Computed values

RPBE at r2SCAN's lattice gives N on O's site next to Ta on Hf's site in HfO2 [Pca21] (charge 0, at a 4-fold site of O, C1 symmetry) a nitrogen–tantalum bond distance in the defect center of 1.986 Å.

RPBE ΔSCF on r2SCAN+rVV10 geometries gives a C atom (in C6H5CoO; bonded to O and Co, and to Cu of the surface) of the adsorbed product of the step CoCp(CO)2 → Co(C5H5)(CO)* + CO* on adsorbate-free Cu (111) facet (coverage 1.14 per nm²) (remark: its lab check passed, but had no case like this; not fully relaxed in its magnetic state; the product may have lower forms) a C 1s BE (vs. EF, one-point calibration to experiment) of 285.61 eV.

ωB97M-V//ωB97X-D3(BJ) gives the gas-phase protolysis WHCp2I + HI → WCp2I2 + H2 (remark: this method missed its lab check on transition metals' reaction enthalpies) a reaction enthalpy ΔHr (298 K) of -52.9 kJ/mol, a reaction Gibbs free energy (T = 100 °C, p = 1 bar) of -38.8 kJ/mol, a reaction Gibbs free energy (T = 200 °C, p = 1 bar) of -35.0 kJ/mol, a reaction Gibbs free energy (T = 300 °C, p = 1 bar) of -31.4 kJ/mol and a reaction Gibbs free energy (T = 400 °C, p = 1 bar) of -27.9 kJ/mol.

RPBE//r2SCAN+rVV10 predicts that the reaction Zr(OCH3)3* + F* + CH3OH(g) → Zr(OCH3)4* + HF(g) at a top Zr atom (originally bonded to 6 F) on amorphous-phase ZrF4 (1.39 nm² cell) (remark: not checked against measurements; a state may be metastable; one site of one small amorphous model) has a ligand uptake energy (negative = exothermic) of 1.22 eV.

HSE06 predicts that the O-O pair (O_N–O_N) in AlN (charge +1, spin 1/2, about Cs symmetry, nucleus: Al with 3 N at 1.88 to 1.91 Å and 1 O at 1.98 Å, 2.96 Å from the atom with the most spin, mean of 2 alike) (remark: this charge is never the stable one) has a ²⁷Al CQ of 10.7 MHz, a η of 0.23, a net spin within the atom's Voronoi cell of 0.108 electrons, a PAW-sphere s spin population of the atom of 0.004 electrons, a site-projected net spin of p character (PAW sphere) of 0.013 electrons and a d-projected spin magnetization within the atom's PAW sphere of 0.009 electrons.

rev-vdW-DF2//r2SCAN+rVV10 gives the etch step *RuF2 + *F → RuF3(g) (the Ru is an adatom, and takes F from the terrace) on Ru(10-10) bearing 4.4 terrace F per nm² (0.92 nm² cell) (remark: not checked against measurements; its electronic state is in doubt; r2SCAN+rVV10's magnetism here may be an artefact; the open-shell product is less sure) a reaction energy to the separated products of 4.79 eV and a desorption energy (E_des) of the gas-phase product of 4.75 eV.

HSE06 on r2SCAN geometries predicts that an O atom (bonded to 3 Ga; 2.99 Å from the defect) at interstitial H (charge +1; as a hydroxyl; nearest metals Ga at 2.3 Å, Ga at 2.5 Å, In at 2.5 Å, Ga at 2.6 Å and Ga at 3.0 Å) in In-Ga-O in the amorphous phase (In:Ga at. ratio 1:5) (remark: such values missed their lab check; a learned potential made the glass) has an oxygen-17 quadrupolar coupling C_Q of 5.77 MHz.

optB88-vdW//rev-vdW-DF2 gives the reaction cyclo[CCHCHCHCH]* → CHCHCHCHC* on Si-terminated hexagonal MoSi2(10-11) (remark: not checked against measurements) a surface reaction energy ΔE, each adsorbate in its own cell of -0.26 eV.